{"formula": "Sr-Hf codoped zincblende GaN with 8.33% and 8.33% of the cations replaced, respectively", "case": "zero stress, one Ga40Sr4Hf4N48 special quasirandom structure (SQS)", "xc": "r2SCAN+rVV10", "effective number of nearest neighbors of N": 3.7, "mean bond length at N sites [Å]": 1.968}
{"formula": "h-BN-like Al0.75Sc0.25N with 6.25% Zr and 2.08% compensating vacancies on the cation sublattice, constrained to be planar", "case": "pinned to the wurtzite polymorph's (0001) surface mesh, biaxial in-plane strain of -2%, cation disorder from a single Al32Sc12Zr3N48 SQS", "xc": "r2SCAN+rVV10", "effective number of nearest neighbors of N": 3.2, "mean bond length at N sites [Å]": 1.863}
{"formula": "layered hexagonal AlN co-doped with 4.17 cat% Ga and 4.17 cat% Gd, held flat", "case": "zero stress, one Al44Ga2Gd2N48 special quasirandom structure (SQS)", "xc": "r2SCAN+rVV10", "effective number of nearest neighbors of N": 4.5, "mean bond length at N sites [Å]": 1.956}
{"formula": "calcium and tin co-doped GaN, rocksalt phase, at 8.33% and 8.33% of the cation sites, respectively", "case": "zero stress, one Ga40Ca4Sn4N48 special quasirandom structure (SQS)", "xc": "r2SCAN+rVV10", "effective number of nearest neighbors of N": 5.5, "mean bond length at N sites [Å]": 2.127}
{"formula": "layered hexagonal AlN co-doped with 16.7 cat% Be and 16.7 cat% Ti, held flat", "case": "zero stress, one Al32Be8Ti8N48 special quasirandom structure (SQS)", "xc": "r2SCAN+rVV10", "effective number of nearest neighbors of N": 4.4, "mean bond length at N sites [Å]": 1.924}